First-principles data

Calculations on the orthorhombic PtHfGe(001) surface [Pnma] (15.3 Å thick layer) with r2SCAN yield a mean nearest-neighbour distance of 2.603 angstrom, an extent of the slab's atomic coordinates along the surface normal of 13.98 angstrom and a shortest interatomic distance d_min of 2.499 angstrom. With PBEsol, we obtain for the tetragonal Ga3ZnCo4(110) surface [P4/mmm] (10.0 Å thick layer) a mean nearest-neighbour distance of 2.410 angstrom, an extent of the slab's atomic coordinates along the surface normal of 8.400 angstrom and a shortest interatomic distance d_min of 2.342 angstrom. With HSE06, we obtain for the tetragonal BaO2(100) surface [I4/mmm] (20.8 Å thick layer) a mean nearest-neighbour distance of 1.869 angstrom, an extent of the slab's atomic coordinates along the surface normal of 18.94 angstrom and a shortest interatomic distance d_min of 1.466 angstrom. With r2SCAN, we obtain for the (001) surface of Hf2Ta2C3 [C2/m] (5.3 Å film) a mean nearest-neighbour distance of 2.149 angstrom, an extent of the slab's atomic coordinates along the surface normal of 3.567 angstrom and a shortest interatomic distance d_min of 2.046 angstrom. With PBEsol, we obtain for the monoclinic CrTiHf2C4(010) surface [C2/m] (4.7 Å thick layer) a mean nearest-neighbour distance of 2.054 angstrom, an extent of the slab's atomic coordinates along the surface normal of 3.234 angstrom and a shortest interatomic distance d_min of 1.875 angstrom. With r2SCAN, we obtain for the tetragonal GaO(001) surface [P41212] (13.5 Å thick layer) a mean nearest-neighbour distance of 1.838 angstrom, an extent of the slab's atomic coordinates along the surface normal of 12.96 angstrom and a shortest interatomic distance d_min of 1.775 angstrom. Calculations on the cubic Al2FeRu(110) surface [Fm-3m] (8.3 Å thick layer) with PBEsol yield a mean nearest-neighbour distance of 2.513 angstrom, an extent of the slab's atomic coordinates along the surface normal of 6.433 angstrom and a shortest interatomic distance d_min of 2.505 angstrom. With r2SCAN, we obtain for the tetragonal W5Nb4(100) surface [I4/mmm] (14.4 Å thick layer) a mean nearest-neighbour distance of 2.714 angstrom, an extent of the slab's atomic coordinates along the surface normal of 12.75 angstrom and a shortest interatomic distance d_min of 2.545 angstrom. With HSE06, we obtain for the tetragonal VOF(001) surface [P41212] (4.6 Å thick layer) a mean nearest-neighbour distance of 1.865 angstrom, an extent of the slab's atomic coordinates along the surface normal of 3.040 angstrom and a shortest interatomic distance d_min of 1.747 angstrom. Calculations on the rhombohedral AuBa2O2Br(11-20) surface [R-3m] (4.3 Å thick layer) with HSE06 yield a mean nearest-neighbour distance of 2.337 angstrom, an extent of the slab's atomic coordinates along the surface normal of 2.339 angstrom and a shortest interatomic distance d_min of 1.986 angstrom. Calculations on the (100) surface of Cu8Se [I4/mmm] (3.9 Å film) with r2SCAN yield a mean nearest-neighbour distance of 2.434 angstrom, an extent of the slab's atomic coordinates along the surface normal of 2.421 angstrom and a shortest interatomic distance d_min of 2.391 angstrom. With HSE06, we obtain for the tetragonal VLaO4(001) surface [I41/a] (5.9 Å thick layer) a mean nearest-neighbour distance of 1.813 angstrom, an extent of the slab's atomic coordinates along the surface normal of 4.700 angstrom and a shortest interatomic distance d_min of 1.664 angstrom. Calculations on the hexagonal Ta2CN(11-20) surface [P-6m2] (4.5 Å thick layer) with r2SCAN yield a mean nearest-neighbour distance of 2.100 angstrom, an extent of the slab's atomic coordinates along the surface normal of 2.767 angstrom and a shortest interatomic distance d_min of 2.039 angstrom. With r2SCAN, we obtain for the orthorhombic NbTi2Si6(001) surface [C222] (13.1 Å thick layer) a mean nearest-neighbour distance of 2.566 angstrom, an extent of the slab's atomic coordinates along the surface normal of 11.01 angstrom and a shortest interatomic distance d_min of 2.513 angstrom. Calculations on a (001)-oriented film of IrLaGe2 (about 9 Å thick, with nickel in place of the outermost iridium) with PBEsol yield a mean nearest-neighbour distance of 2.589 angstrom, a separation of the outermost nuclei along the surface normal of 6.681 angstrom and a substituent–host nearest-neighbor distance in the film of 2.349 angstrom. With r2SCAN, we obtain for the trigonal Ga2In2PSb3(11-20) surface [P3m1] (10.8 Å thick layer) a mean nearest-neighbour distance of 2.577 angstrom, an extent of the slab's atomic coordinates along the surface normal of 9.748 angstrom and a shortest interatomic distance d_min of 2.282 angstrom. Calculations on the trigonal TlNO2(10-10) surface [P3121] (6.4 Å thick layer) with HSE06 yield a mean nearest-neighbour distance of 1.623 angstrom, an extent of the slab's atomic coordinates along the surface normal of 5.905 angstrom and a shortest interatomic distance d_min of 1.229 angstrom. Calculations on the tetragonal SnIn8(110) surface [I4/mmm] (6.8 Å thick layer) with r2SCAN yield a mean nearest-neighbour distance of 3.185 angstrom, an extent of the slab's atomic coordinates along the surface normal of 4.585 angstrom and a shortest interatomic distance d_min of 3.136 angstrom. With r2SCAN, we obtain for the orthorhombic Cu2La2O5(100) surface [Pbam] (8.1 Å thick layer) a mean nearest-neighbour distance of 2.028 angstrom, an extent of the slab's atomic coordinates along the surface normal of 7.984 angstrom and a shortest interatomic distance d_min of 1.870 angstrom. With r2SCAN, we obtain for the (110) surface of LiNi2Si [Fm-3m] (9.7 Å film) a mean nearest-neighbour distance of 2.337 angstrom, an extent of the slab's atomic coordinates along the surface normal of 9.074 angstrom and a shortest interatomic distance d_min of 2.267 angstrom. Calculations on the hexagonal IrV3Zr2(10-10) surface [P63/mmc] (8.9 Å thick layer) with r2SCAN yield a mean nearest-neighbour distance of 2.607 angstrom, an extent of the slab's atomic coordinates along the surface normal of 7.312 angstrom and a shortest interatomic distance d_min of 2.362 angstrom. With r2SCAN, we obtain for the tetragonal PbTe2(100) surface [I4/mcm] (13.8 Å thick layer) a mean nearest-neighbour distance of 2.959 angstrom, an extent of the slab's atomic coordinates along the surface normal of 12.43 angstrom and a shortest interatomic distance d_min of 2.775 angstrom. Calculations on the (110) surface of Tl2Pb2Se3 [C2/m] (8.2 Å film) with HSE06 yield a mean nearest-neighbour distance of 2.826 angstrom, an extent of the slab's atomic coordinates along the surface normal of 6.790 angstrom and a shortest interatomic distance d_min of 2.719 angstrom. Calculations on the (010) surface of MgBe2Se3 [Cc] (11.5 Å film) with HSE06 yield a mean nearest-neighbour distance of 2.250 angstrom, an extent of the slab's atomic coordinates along the surface normal of 9.857 angstrom and a shortest interatomic distance d_min of 2.133 angstrom. Calculations on the monoclinic AlPt5(100) surface [C2/m] (22.9 Å thick layer) with r2SCAN yield a mean nearest-neighbour distance of 2.653 angstrom, an extent of the slab's atomic coordinates along the surface normal of 20.78 angstrom and a shortest interatomic distance d_min of 2.588 angstrom. With r2SCAN, we obtain for the (110) surface of PdNi2Sn4 [C2/m] (11.6 Å film) a mean nearest-neighbour distance of 2.604 angstrom, an extent of the slab's atomic coordinates along the surface normal of 10.86 angstrom and a shortest interatomic distance d_min of 2.532 angstrom. With HSE06, we obtain for the trigonal Mg5CaAs4(11-20) surface [P-3m1] (4.3 Å thick layer) a mean nearest-neighbour distance of 2.628 angstrom, an extent of the slab's atomic coordinates along the surface normal of 2.354 angstrom and a shortest interatomic distance d_min of 2.577 angstrom. Calculations on the (10-11) surface of PtCu6 [R-3m] (3.5 Å film) with r2SCAN yield a mean nearest-neighbour distance of 2.317 angstrom, an extent of the slab's atomic coordinates along the surface normal of 2.282 angstrom and a shortest interatomic distance d_min of 2.282 angstrom. With HSE06, we obtain for the (100) surface of SrO2 [Immm] (14.7 Å film) a mean nearest-neighbour distance of 1.820 angstrom, an extent of the slab's atomic coordinates along the surface normal of 12.51 angstrom and a shortest interatomic distance d_min of 1.466 angstrom. With r2SCAN, we obtain for the monoclinic AgSbSe3(100) surface [C2/m] (13.6 Å thick layer) a mean nearest-neighbour distance of 2.632 angstrom, an extent of the slab's atomic coordinates along the surface normal of 11.98 angstrom and a shortest interatomic distance d_min of 2.295 angstrom. Calculations on the (010) surface of CaRh2B2 [Fddd] (4.6 Å film) with r2SCAN yield a mean nearest-neighbour distance of 2.119 angstrom, an extent of the slab's atomic coordinates along the surface normal of 3.096 angstrom and a shortest interatomic distance d_min of 1.922 angstrom. Calculations on the tetragonal VNa2KSe4(100) surface [I-42m] (7.5 Å thick layer) with HSE06 yield a mean nearest-neighbour distance of 2.542 angstrom, an extent of the slab's atomic coordinates along the surface normal of 6.729 angstrom and a shortest interatomic distance d_min of 2.223 angstrom.